formula & space group & method & result \\
\hline
Ca$_3$Ag$_3$In$_8$ & #71 & r²SCAN & ε″ (interband, 0.5 eV) 41; ε″ (interband, 0.75 eV) 42; ε″ (interband, 1 eV) 43; ε″ (interband, 1.25 eV) 42; ε″ (interband, 1.5 eV) 31; ε″ (interband, 2 eV) 27 \\
HfZrCTe & #164 & r²SCAN & ε″ (interband, 3 eV) 9.2; ε″ (interband, 5 eV) 13 \\
TiFeRuIr & #216 & r²SCAN & ε″ (interband, 0.5 eV) 37; ε″ (interband, 0.75 eV) 33; ε″ (interband, 1 eV) 31; ε″ (interband, 1.25 eV) 29; ε″ (interband, 1.5 eV) 31; ε″ (interband, 2 eV) 29 \\
Sc$_2$Ni$_2$Sn & #65 & r²SCAN & ε″ (interband, 0.5 eV) 41; ε″ (interband, 0.75 eV) 33; ε″ (interband, 1 eV) 25; ε″ (interband, 1.25 eV) 27; ε″ (interband, 1.5 eV) 19; ε″ (interband, 2 eV) 14 \\
Ca2ScGaO & P4/mmm & r²SCAN & ε″ (interband, 0.5 eV) 22; ε″ (interband, 0.75 eV) 20; ε″ (interband, 1 eV) 18; ε″ (interband, 1.25 eV) 19; ε″ (interband, 1.5 eV) 20; ε″ (interband, 2 eV) 20 \\
MoCr2Ni9 & P4/mmm & r²SCAN & ε″ (interband, 3 eV) 20; ε″ (interband, 5 eV) 6.8 \\
CrFeB$_3$ & #63 & r²SCAN & ε″ (interband, 0.5 eV) 45; ε″ (interband, 0.75 eV) 42; ε″ (interband, 1 eV) 36; ε″ (interband, 1.25 eV) 31; ε″ (interband, 1.5 eV) 27; ε″ (interband, 2 eV) 23 \\
Ti$_4$FeCo$_3$ & #123 & r²SCAN & ε″ (interband, 0.5 eV) 20; ε″ (interband, 0.75 eV) 12; ε″ (interband, 1 eV) 11; ε″ (interband, 1.25 eV) 14; ε″ (interband, 1.5 eV) 19; ε″ (interband, 2 eV) 22 \\
MgPd2Au5 & Pbam & r²SCAN & ε″ (interband, 3 eV) 9.8; ε″ (interband, 5 eV) 4.8 \\
Sc$_3$PdAuIn$_3$ & #174 & r²SCAN & ε″ (interband, 0.5 eV) 51; ε″ (interband, 0.75 eV) 45; ε″ (interband, 1 eV) 41; ε″ (interband, 1.25 eV) 35; ε″ (interband, 1.5 eV) 27; ε″ (interband, 2 eV) 17 \\
CaY$_2$Cu$_2$Al$_7$ & #166 & r²SCAN & ε″ (interband, 0.5 eV) 42; ε″ (interband, 0.75 eV) 32; ε″ (interband, 1 eV) 29; ε″ (interband, 1.25 eV) 27; ε″ (interband, 1.5 eV) 32; ε″ (interband, 2 eV) 27 \\
Ti4MoFe3 & P4/mmm & r²SCAN & ε″ (interband, 0.5 eV) 32; ε″ (interband, 0.75 eV) 32; ε″ (interband, 1 eV) 36; ε″ (interband, 1.25 eV) 30; ε″ (interband, 1.5 eV) 29; ε″ (interband, 2 eV) 38 \\